Relaxed structures from a DFT study of the aqueous cleavage of the Si-C bond of SiF3-CH2OH (a cluster model of a low-k film, as made or after a plasma) by water; 3 further explicit waters

They can include metastable forms and fragments. Learned potentials proposed many of the starting structures.

The reactants' complex (1 C, 3 F, 11 H, 5 O and 1 Si atoms, singlet), relaxed in B3LYP-D4 in a continuum of water:
21
pbc="F F F"
O -1.215 1.214 0.449
C -0.693 2.107 -0.533
Si 0.465 1.283 -1.723
F 1.104 2.327 -2.748
F -0.247 0.165 -2.612
F 1.691 0.55 -1.013
O 0.647 0.679 2.277
O 1.797 -1.62 1.41
O 0.185 -2.562 -0.577
O -2.187 -1.22 -0.329
H -0.517 1.033 1.14
H -1.535 2.521 -1.113
H -0.182 2.969 -0.067
H 1.342 1.354 2.288
H 1.098 -0.156 1.986
H 1.224 -1.982 0.685
H 1.824 -2.316 2.084
H -0.685 -2.091 -0.513
H 0.521 -2.35 -1.461
H -2.736 -1.579 0.384
H -1.903 -0.327 -0.015

The products' complex (1 C, 3 F, 11 H, 5 O and 1 Si atoms, singlet), relaxed in B3LYP-D4 in a continuum of water:
21
pbc="F F F"
O 2.027 -0.401 0.833
C 3.16 -0.858 0.082
Si -1.727 -0.967 -0.77
F -1.912 -2.51 -1.284
F -3.049 -0.5 -1.737
F -0.399 -1.471 0.173
O 0.736 1.595 -0.036
O -1.096 1.722 1.753
O -2.482 -0.439 0.628
O -0.695 0.069 -1.609
H 1.26 -0.987 0.666
H 3.468 -1.858 0.423
H 3.979 -0.148 0.258
H 0.219 1.089 -0.746
H 1.374 0.872 0.345
H -3.381 -0.106 0.482
H 0.039 1.761 0.705
H -1.667 2.505 1.714
H -1.657 0.97 1.448
H 2.932 -0.891 -0.996
H -1.126 0.552 -2.332

An intermediate (1 C, 3 F, 11 H, 5 O and 1 Si atoms, singlet), relaxed in B3LYP-D4 in a continuum of water:
21
pbc="F F F"
O -1.063 1.821 -0.065
C -1.75 0.867 0.77
Si -0.68 -0.446 1.609
F -2.062 -1.392 1.96
F 0.77 0.485 1.333
F -0.345 -0.37 3.217
O 2.885 0.422 -0.387
O -0.462 0.65 -2.426
O 0.021 -1.705 0.726
O 1.148 -1.094 -1.532
H -0.18 1.965 0.313
H -2.33 1.401 1.547
H -2.49 0.361 0.13
H 2.283 0.523 0.381
H 3.678 -0.017 -0.041
H -1.276 0.273 -2.797
H -0.738 1.128 -1.597
H -0.527 -2.504 0.679
H 0.702 -1.418 -0.676
H 0.48 -0.414 -1.951
H 1.936 -0.536 -1.193

The products' complex (1 C, 3 F, 11 H, 5 O and 1 Si atoms, singlet), relaxed in B3LYP-D4 in a continuum of water:
21
pbc="F F F"
O -0.433 -1.813 -1.534
C -0.302 -2.733 -0.454
Si -1.17 1.036 1.224
F -0.706 2.592 1.2
F -2.31 1.303 2.402
F -2.306 0.673 0.122
O 2.163 -0.374 0.9
O 0.109 2.446 -2.153
O 0.058 0.733 -0.207
O -0.37 -0.071 2.125
H 0.088 1.411 -0.962
H -0.407 -3.749 -0.863
H -1.085 -2.578 0.309
H -0.322 -0.913 -1.179
H 2.511 -1.169 0.464
H -0.662 2.338 -2.733
H 0.043 3.356 -1.82
H 0.984 0.47 0.053
H 2.934 0.092 1.261
H 0.685 -2.651 0.032
H 0.497 -0.399 1.814

An intermediate (1 C, 3 F, 11 H, 5 O and 1 Si atoms, singlet), relaxed in B3LYP-D4 in a continuum of water:
21
pbc="F F F"
O -1.397 -0.637 0.348
C -1.134 0.453 1.235
Si 0.586 1.226 1.336
F 0.06 2.367 2.457
F 1.065 2.407 0.314
F 1.66 0.612 2.404
O -1.67 -0.046 -2.278
O 0.976 0.427 -2.43
O 1.406 0.069 0.089
O 0.739 -2.445 0.691
H -0.774 -1.372 0.517
H -1.821 1.266 0.948
H -1.415 0.181 2.27
H -2.258 0.722 -2.347
H -1.625 -0.255 -1.309
H 1.173 1.335 -2.706
H 1.243 0.227 -0.907
H 1.312 -0.905 0.268
H -0.013 0.335 -2.491
H 1.017 -2.81 1.547
H 0.871 -3.159 0.046
